{"compound": "MnZn2Ga", "space_group": "I4/mmm", "method": "DFT-r2SCAN", "Mn 3d projected DOS at the Fermi level (states/eV per Mn atom)": 0.71, "Zn 3d projected DOS at the Fermi level (states/eV per Zn atom)": 0.012, "Ga 4s projected DOS at the Fermi level (states/eV per Ga atom)": 0.064, "Ga 4p projected DOS at the Fermi level (states/eV per Ga atom)": 0.25}
{"compound": "Y2Pt3ZnSn4", "space_group": "P-4m2", "method": "DFT-r2SCAN", "crystal density [g cm⁻³]": 10}
{"compound": "tetragonal MoV2Zn", "space_group": "P4/mmm", "method": "DFT-r2SCAN", "⟨V_Bader⟩(V) [Å3]": 11.4, "⟨V_Bader⟩(Mo) [Å3]": 17.9, "⟨V_Bader⟩(Zn) [Å3]": 15.9}
{"compound": "triclinic FFe2Li2O9P2", "space_group": "P1", "method": "DFT-HSE06", "calculated energy gap [eV]": 1.80}
{"compound": "trigonal As2Cd2Mg", "space_group": "P-3m1", "method": "DFT-r2SCAN", "distance between the nearest cadmium and arsenic atoms [Å]": 2.71, "distance between the nearest magnesium and arsenic atoms [Å]": 2.90}
{"compound": "K4W2OCl10", "space_group": "I4/mmm", "method": "r2SCAN+U+rVV10", "Bader partial charge averaged over K sites [e]": 0.88, "Bader partial charge averaged over W sites [e]": 2.19, "Bader partial charge averaged over O sites [e]": -1.07, "Bader partial charge averaged over Cl sites [e]": -0.68}
{"compound": "Fe2ScCl8", "space_group": "Cm", "method": "r2SCAN+U+rVV10 shifted to the HSE06 gap", "refractive index n (λ → ∞)": 1.91, "electronic contribution to the dielectric constant": 3.64, "589 nm refractive index": 1.89, "static electronic birefringence": 0.181, "optical birefringence at 589 nm": 0.135, "direct absorption onset at α = 1 μm⁻¹ [eV]": 1.64}
{"compound": "Hf2AlN MAX phase", "space_group": "P63/mmc", "method": "DFT-r2SCAN", "colour parameter L*": 74, "CIELAB a* (+ red, − green)": 3, "yellowness (b*)": -7, "chroma (C*ab)": 8}
{"compound": "orthorhombic C5Ni2Yb4", "space_group": "Pmm2", "method": "DFT-r2SCAN", "volume [Å3/atom]": 13.8}
{"compound": "tetragonal Ir3MgSi4Y2", "space_group": "P-4m2", "method": "DFT-r2SCAN", "ε2^inter(3 eV)": 8.9, "ε2^inter(5 eV)": 8.0}
{"compound": "orthorhombic K2BaCu(NO2)6 (potassium barium hexanitrocuprate(II))", "space_group": "Fmmm", "method": "DFT-r2SCAN", "calculated Eg^dir [eV]": 0.68}
{"compound": "monoclinic CFSr", "space_group": "C2/m", "method": "DFT-HSE06", "calculated Eg^dir [eV]": 5.20, "calculated Eg (with SOC) [eV]": 5.01}
{"compound": "tetragonal CoNiTa4", "space_group": "P4/mcc", "method": "DFT-r2SCAN", "product of resistivity and electron mean free path along the least favourable axis [×10⁻¹⁶ Ω m²]": 13.9}
{"compound": "rhombohedral CsF12K2Mo3", "space_group": "R-3m", "method": "r2SCAN+U", "Cs 5p orbital occupancy per atom": 6.0, "VBM-referenced center of mass of the occupied Cs 5p partial DOS [eV]": -6.64, "K 3p orbital occupancy per atom": 6.0, "VBM-referenced center of mass of the occupied K 3p partial DOS [eV]": -12.55, "Mo 4d orbital occupancy per atom": 3.8, "VBM-referenced center of mass of the occupied Mo 4d partial DOS [eV]": -2.73}
{"compound": "ScAu2Zn2", "space_group": "P21/m", "method": "DFT-r2SCAN", "Sc 3d orbital occupancy per atom": 2.2, "band center ε_3d − EF of occupied Sc states [eV]": -2.64, "Au 5d orbital occupancy per atom": 9.7, "band center ε_5d − EF of occupied Au states [eV]": -5.29, "Zn 3d orbital occupancy per atom": 10, "band center ε_3d − EF of occupied Zn states [eV]": -7.76}
{"compound": "rhombohedral O12Rb2W3Zr", "space_group": "R-3m", "method": "r2SCAN shifted to the HSE06 gap", "refractive index n (λ → ∞)": 2.12, "electronic contribution to the dielectric constant": 4.48, "589 nm refractive index": 2.21, "static electronic birefringence": 0.051, "optical birefringence at 589 nm": 0.053, "Abbe number Vd": 17}